We ran r2SCAN on hexagonal Sc5Tl3 (space group P63/mcm) and found that its Fermi velocity is 1.43 10⁵ m/s.
We ran r2SCAN on orthorhombic PaRuSn (space group Pnma) and found that its Fermi velocity is 1.79 10⁵ m/s.
When hexagonal Y5Ge3 (space group P63/mcm) is calculated with r2SCAN, the Fermi velocity is 2.24 10⁵ m/s.
We ran r2SCAN on orthorhombic YIrAl (space group Pnma) and found that its Fermi velocity is 3.95 10⁵ m/s.
When tetragonal RePt4 (space group I4/m) is calculated with r2SCAN, the Fermi velocity is 3.90 10⁵ m/s.
When cubic UOs2 (space group Fd-3m) is calculated with r2SCAN, the Fermi velocity is 2.02 10⁵ m/s.
We ran r2SCAN on tetragonal TiAu4 (space group I4/m) and found that its Fermi velocity is 3.34 10⁵ m/s.
We ran r2SCAN on orthorhombic Pa3Ru3Ga8 (space group Immm) and found that its Fermi velocity is 2.71 10⁵ m/s.